DFT results

Within LAK on r²SCAN geometries, the O atom (of those within 4 Å) whose 1s level changes most at an O vacancy (charge +2) in amorphous In-Ga oxide (In:Ga = 3:1) (remark: such values missed their lab check; a learned potential made the glass; some sites aren't minima in HSE06; some sites include a lasting rearrangement of the glass) is found to have a size of the quadrupole coupling C_Q of ¹⁷O (mean over 35 sites) of 3.47 MHz, a size of the quadrupole coupling C_Q of ¹⁷O (lowest of 35 sites) of 1.14 MHz, a size of the quadrupole coupling C_Q of ¹⁷O (highest of 35 sites) of 5.73 MHz, a scatter (1σ) of the size of the quadrupole coupling C_Q of ¹⁷O (over 35 sites) of 1.24 MHz, a size of the quadrupole coupling C_Q of ¹⁷O (mean over the 7 sites where it's bonded to 2 In and 1 Ga) of 4.38 MHz and a size of the quadrupole coupling C_Q of ¹⁷O (mean over the 6 sites where it's bonded to 2 In and 2 Ga) of 3.19 MHz.
HF2⁻-mediated Si–N bond breaking in the Si(OH)3-NH2 cluster model of silicon nitride in water (2 further explicit waters, etchant at 1 mol/L, associative path) was studied in ωB97M-V/C-PCM//B3LYP-D4 (remark: this method missed its lab check; ωB97M-V's Si-N barriers are far below those from measured etch rates), where its Gibbs energy barrier at 25 °C (largest rise from the reactants or any minimum reached first) equals 46.0 kJ/mol and its log10 of the Eyring rate per bond in s⁻¹ (25 °C, 1 mol/L of etchant) equals 4.7.
hexagonal SiC (space group P63mc) (wurtzite structure, in shear on (0001) along [2-1-10], other stresses relaxed) was studied in RPBE, where its true shear stress (at 1.4% shear strain) equals 2.10 GPa, its true shear stress (at 3.5% shear strain) equals 5.22 GPa, its true shear stress (at 7% shear strain) equals 10.3 GPa, its true shear stress (at 10.5% shear strain) equals 15.1 GPa, its true shear stress (at 14% shear strain) equals 19.4 GPa and its true shear stress (at 17.5% shear strain) equals 23.3 GPa.
The reaction O-H* + In(NMe2)3 → O-In(NMe2)2* + HNMe2 (first ligand exchange) on hydroxylated β-Ga2O3(010), with 5.8 terminal OH and 5.8 bridging OH per nm² (1.37 nm² cell) was studied in ωB97M-V//r²SCAN+rVV10 (remark: not checked against measurements), where its reaction energy (from the separated reactants to the separated products) equals -1.77 eV, its reaction energy (from the separated reactants to the separated products, at the best site found) equals -2.82 eV, its reaction energy (from the separated reactants to the adsorbed products, before desorption) equals -1.74 eV and its desorption energy of the gaseous product equals -0.03 eV.